Simulation summary

gaseous WF5(OtBu), name: (tert-butoxo)pentafluorotungsten by B2GP-PLYP-D3(BJ)//ωB97X-D3(BJ) (remark: not checked against measurements) => vertical IP 11.85 eV, vertical electron affinity EA_v 1.61 eV, EA_ad 2.20 eV, vertical detachment energy (VDE) of the anion 2.73 eV
gaseous SiMe2(iPr), name: isopropyldimethylsilicon by B2GP-PLYP-D3(BJ)//ωB97X-D3(BJ) (remark: not checked against measurements) => vertical IP 7.07 eV, adiabatic ionization energy 6.06 eV, vertical electron affinity EA_v 0.23 eV, vertical detachment energy (VDE) of the anion 1.42 eV
gaseous CH2Ph, name: benzyl radical by ωB97M-V//ωB97X-D3(BJ) (remark: not checked against measurements) => vertical IP 7.20 eV, vertical electron affinity EA_v 0.77 eV, vertical detachment energy (VDE) of the anion 0.90 eV
gaseous V(NH2), name: amidovanadium by B2GP-PLYP-D3(BJ)//ωB97X-D3(BJ) (remark: not checked against measurements) => vertical IP 6.49 eV, adiabatic ionization energy 6.47 eV, vertical electron affinity EA_v 0.54 eV, EA_ad 0.58 eV, vertical detachment energy (VDE) of the anion 0.59 eV
gaseous Ir(acac)(chd), name: (acetylacetonato)(1,3-cyclohexadiene)iridium by PBE0-D3(BJ)//ωB97X-D3(BJ) (remark: not checked against measurements) => vertical IP 6.97 eV, adiabatic ionization energy 6.80 eV, EA_ad 0.20 eV, vertical detachment energy (VDE) of the anion 0.42 eV
gaseous SiH2(NSi2H6), name: (disilylamido)dihydridosilicon by B2GP-PLYP-D3(BJ)//ωB97X-D3(BJ) (remark: not checked against measurements) => vertical IP 7.70 eV, adiabatic ionization energy 6.52 eV, vertical electron affinity EA_v 0.74 eV, EA_ad 1.59 eV, vertical detachment energy (VDE) of the anion 2.43 eV
gaseous PbF3, name: lead trifluoride by ωB97M-V//ωB97X-D3(BJ) (remark: not checked against measurements) => vertical IP 11.85 eV, adiabatic ionization energy 10.88 eV, vertical electron affinity EA_v 4.46 eV, EA_ad 5.00 eV, vertical detachment energy (VDE) of the anion 5.39 eV
gaseous ReO2(NMe2), name: (dimethylamido)dioxorhenium by ωB97M-V//ωB97X-D3(BJ) (remark: not checked against measurements) => vertical IP 8.55 eV, adiabatic ionization energy 8.46 eV, vertical electron affinity EA_v 0.68 eV, EA_ad 1.41 eV, vertical detachment energy (VDE) of the anion 2.51 eV
gaseous HfH(NMe2), name: (dimethylamido)hydridohafnium by B2GP-PLYP-D3(BJ)//ωB97X-D3(BJ) (remark: not checked against measurements; the spin-orbit correction may lower a closed shell slightly too much) => vertical IP 6.43 eV, adiabatic ionization energy 6.21 eV
gaseous GeF3Cl, name: chlorotrifluorogermane by ωB97M-V//ωB97X-D3(BJ) => vertical IP 13.40 eV
gaseous Ir(C2H4)2, name: bis(ethylene)iridium by CCSD(T)//ωB97X-D3(BJ) (remark: not checked against measurements) => vertical IP 7.64 eV, EA_ad 0.97 eV, vertical detachment energy (VDE) of the anion 1.48 eV
gaseous RuH2F, name: fluorodihydridoruthenium by B2GP-PLYP-D3(BJ)//ωB97X-D3(BJ) (remark: not checked against measurements; a species has a lower, rearranged form) => vertical IP 9.31 eV, adiabatic ionization energy (rearranged cation) 8.18 eV, vertical electron affinity EA_v 1.35 eV, EA_ad 2.17 eV
gaseous Si(NEtMe)(OMe)2, name: (ethylmethylamido)dimethoxosilicon by ωB97M-V//ωB97X-D3(BJ) (remark: not checked against measurements) => vertical IP 7.01 eV, adiabatic ionization energy 5.45 eV, vertical electron affinity EA_v 0.47 eV, EA_ad 1.40 eV, vertical detachment energy (VDE) of the anion 2.19 eV
gaseous Hf(NMe2)3(OMe), name: tris(dimethylamido)(methoxo)hafnium by r²SCAN-D4//ωB97X-D3(BJ) (remark: not checked against measurements) => vertical IP 7.01 eV, adiabatic ionization energy 6.64 eV
gaseous GaMe3, name: trimethylgallium (TMGa) by ωB97M-V//ωB97X-D3(BJ) => vertical IP 9.59 eV
gaseous CaH, name: calcium monohydride by ωB97M-V//ωB97X-D3(BJ) (remark: not checked against measurements) => vertical IP 5.57 eV, adiabatic ionization energy 5.54 eV, vertical electron affinity EA_v 0.79 eV, EA_ad 0.84 eV, vertical detachment energy (VDE) of the anion 0.85 eV